Simulation summary

Within r2SCAN, Co2NiAl3 [#156] is found to have a DOS within ~0.4 eV of E_F of 0.615 states/eV per atom, a spin polarisation of the electronic states near the Fermi level of -44.30 % and a maximum local spin moment of 1.732 μB. Within vdW-DF-cx, the Ta2Nb(100) surface [#139] (6.6-Å-thick slab) is found to have a DOS within ~0.2 eV of E_F of 1.296 states/eV per atom. Within LDA, a Zr-on-Sc substitution (Zr_Sc) in ScNi4As2 [#136] (1 out of 4) (remark: doubtful: it includes the strain energy of another functional's geometry) is found to have a substitution energy of 0.20 eV. Within PBEsol, a Bi-on-Ag substitution (Bi_Ag) in Co2AgS4 [#141] (1 out of 4) is found to have a DOS within ~0.4 eV of E_F of 0.426 states/eV per atom. Within r2SCAN+SOC, the USn3(111) surface [#221] (7.9-Å-thick slab) (remark: not the ground state; doubtful) is found to have an E_vac − E_F of 3.94 eV. Within LDA, AgSn2Bi [Cmcm] is found to have a DOS within ~0.2 eV of E_F of 0.469 states/eV per atom. Within evGW0@PBEsol, Zn5S3Se2 [#5] is found to have a calculated electronic band gap of 3.11 eV. Within optB88-vdW, Ba2Zn4AlSn3 [#115] is found to have a calculated electronic band gap of 0.00 eV. The (100) surface of Fr2AsOF5 [I4mm] (9.5 Å film) was studied in TASK, where its IP equals 5.86 eV. Within PBEsol, SrAgSn6 [#123] is found to have a volume per atom of 28.9 Å³/atom. Within PBEsol, the NiBi3(010) surface [#62] (6.1-Å-thick slab) is found to have an E_vac − E_F of 3.98 eV. the HfTi4C5(100) surface [#12] (8.9-Å-thick slab) was studied in PET-OMat-S (machine-learned potential), where its surface formation energy equals 3.48 J/m2. KRh2As2 [I4/mmm] was studied in PBEsol, where its formation energy equals -0.60 eV per atom. Within HSE06, Sc2PAs [P4/mmm] is found to have a DOS within ~0.4 eV of E_F of 0.075 states/eV per atom. Within PBEsol, the KLi2SbSe4(100) surface [#121] (10.5-Å-thick slab) is found to have a surface formation energy of 0.26 J/m2. As measured, undoped Cu2CdSnSe4 (stannite, I-42m) has a band gap of 0.94 eV (300 K, direct, average or recommended value). Within B1WC, a Cr-on-Cu substitution (Cr_Cu) in stannite copper cadmium tin selenide [#121] (1 out of 10) (remark: doubtful: the k-mesh, or the interpolation on it, may be too coarse) is found to have a calculated largest gap near E_F of 0.603 eV, a calculated E_LUMO − E_HOMO of 0.603 eV, a cell spin magnetic moment of 3 μB and a maximum local spin moment of 3.720 μB. PtSe [P42/m] was studied in SCAN (remark: doubtful: it includes the strain energy of another functional's geometry), where its formation energy equals -0.39 eV per atom. the Pt5NiGeSi2(010) surface [#38] (17.3-Å-thick slab) was studied in PBEsol, where its DOS within ~0.2 eV of E_F equals 0.286 states/eV per atom. Within PBEsol, Zn2GeO4 [R-3] is found to have an electron band mass of 0.27 m0. Within r2SCAN, the Pd2Cu7(11-20) surface [#162] (9.0-Å-thick slab) is found to have a surface formation energy of 1.71 J/m2. A Si-on-Al substitution (Si_Al) (site 2 of 5) in In2Al5As7 [#8] (1 out of 15) was studied in r2SCAN+rVV10, where its calculated largest gap near E_F equals 1.540 eV and its calculated E_LUMO − E_HOMO equals 0.000 eV. The (110) surface of YSc2Cu [Cmcm] (4.2 Å film) was studied in r2SCAN+rVV10, where its DOS within ~0.2 eV of E_F equals 1.521 states/eV per atom. A Ge-on-Si substitution (Ge_Si) (9-fold site) in LaPd6Si4 [#187] (1 out of 12) was studied in rev-vdW-DF2 (remark: doubtful: it includes the strain energy of another functional's geometry), where its substitution energy equals 0.45 eV. Within PBEsol+D3(BJ), the GaB4As5(100) surface [#44] (6.9-Å-thick slab) (remark: doubtful: it includes the strain energy of another functional's geometry) is found to have a surface formation energy of 1.56 J/m2. Within r2SCAN, a neutral Ga-on-As antisite defect (Ga_As) (site 4 of 4) in In3Ga2PAs4 [#8] (periodic cell with 30 atoms) is found to have an average outward breathing displacement of the defect's nearest neighbours of -0.032 angstrom and a max. displacement of host atoms of 0.076 angstrom. Within PBEsol+DMFT, the (110) surface of RhPdNiAl [F-43m] (8.4 Å film) is found to have a largest persistent d-electron local moment in the paramagnet of 0.846 μB, an instantaneous d-shell moment (maximum over sites) of 1.134 μB and a quasiparticle mass enhancement 1/Z of 5.303. Within SevenNet-0 (machine-learned potential), lithium niobate-type magnesium titanium trioxide is found to have a Voigt–Reuss–Hill shear modulus of 64.36 GPa, a polycrystalline Young's modulus (Hill) of 169.1 GPa, an elastic tensor component C11 of 270.8 GPa, an elastic tensor component C12 of 119.2 GPa, an elastic tensor component C13 of 88.92 GPa and an elastic tensor component C33 of 234.8 GPa. Sn substituting for Ag in Ag2CO3 [P21/m] (1 in 12) was studied in PBEsol, where its unit-cell parameter a equals 3.168 angstrom, its b-axis lattice constant equals 9.781 angstrom, its lattice constant c equals 4.878 angstrom, its average bond length at the dopant site (3 nearest neighbors) equals 2.260 angstrom and its volume change per atom equals 1.355 %. Within r2SCAN, Tl2MnBr4Cl2 [I4/mmm] is found to have a maximum local spin moment of 3.095 μB. A substitutional Li atom (Li_Ge) (site 1 of 2) in 4H-germanium (1 out of 32) was studied in r2SCAN+rVV10 (remark: doubtful), where its substitution energy equals 1.62 eV. Within r2SCAN, a (101) film of Ca5Ag4Zn (about 7 Å thick ({510} on the underlying cubic axes), with Cu for the outermost Ag) is found to have a DOS within ~0.2 eV of E_F of 0.580 states/eV per atom. Within r2SCAN, a neutral La-on-Zr antisite defect (La_Zr) in La2ZrTiO7 [#74] (periodic cell with 44 atoms) is found to have a calculated largest gap near E_F of 3.197 eV.